Computed values

Compound, Space group, System, Method, Result
Li4ZrTiSi2O10, "P4mm, No. 99", (001) in-plane biaxial strain of +1.2%, LAK, volume 10.7 Å³ per atom
CdZnTe2, "P3m1, No. 156", -, GW (G₀W₀@LDA), calculated E_g^dir 1.427 eV